First-principles data

transition-state theory on RPBE//r2SCAN+rVV10 gives the reaction Cl* + H* → HCl(g) (recombinative desorption; both atoms leave one Ge atom) with both atoms from the first of two neighbouring top atoms that aren't dimerised (GeH-Cl and GeH-H) on otherwise H-covered Si(001)-2×1, with its top three layers of Ge (in-plane supercell area 2.36 nm²) (remark: r2SCAN+rVV10 missed its lab check on barriers) a log10 of the rate constant of crossing the barrier in s⁻¹ (400 °C) of 2.9, a log10 of the rate constant of crossing the barrier in s⁻¹ (600 °C) of 5.4, a log10 of the rate constant of crossing the barrier in s⁻¹ (800 °C) of 7.0 and a log10 of the rate constant of crossing the barrier in s⁻¹ (1000 °C) of 8.1.
transition-state theory on HSE06-D3(BJ)//r2SCAN+rVV10 predicts that the reaction Ge2H6(g) → Ge2H5* + H* (dissociative adsorption) at two top atoms that surface each other across a trough (bare Si and bare Si) on otherwise hydrogen-covered silicon (110) surface (in-plane supercell area 1.25 nm²) (remark: r2SCAN+rVV10 missed its lab check on barriers; a barrierless path may exist) has a log10 of the rate constant of crossing the barrier in s⁻¹ (from the adsorbed state, 800 °C) of 12.0 and a log10 of the rate constant of crossing the barrier in s⁻¹ (from the adsorbed state, 1000 °C) of 12.1.
transition-state theory on RPBE//r2SCAN+rVV10 gives the reaction O-AlEt2* → O-Al(CH2CH2)* + C2H6 (hydrogen transfer between ligands; following O-H* + AlEt3 → O-AlEt2* + C2H6; the grafted Al is bonded to one O and one OH of the surface) on α-cristobalite SiO2(101) with 4.9 single silanols per nm² (1.63 nm² cell) (remark: not checked against measurements; a lower path may exist) a log10 of the rate constant of crossing the barrier in s⁻¹ (100 °C) of -25.6, a log10 of the rate constant of crossing the barrier in s⁻¹ (200 °C) of -17.5, a log10 of the rate constant of crossing the barrier in s⁻¹ (300 °C) of -12.1 and a log10 of the rate constant of crossing the barrier in s⁻¹ (400 °C) of -8.4.
transition-state theory on r2SCAN+rVV10 predicts that the reaction N-H* + SiCl4 → N-SiCl3* + HCl (first ligand exchange) on beta-Si3N4 (0001) surface, 6.0 NH2/nm² + 6.0 NH/nm² (in-plane supercell area 1.50 nm²) (remark: this method missed its lab check on barriers; a lower path may exist) has a log10 of the rate constant of crossing the barrier in s⁻¹ (from the adsorbed state, 300 °C) of 11.2 and a log10 of the rate constant of crossing the barrier in s⁻¹ (from the adsorbed state, 400 °C) of 11.4.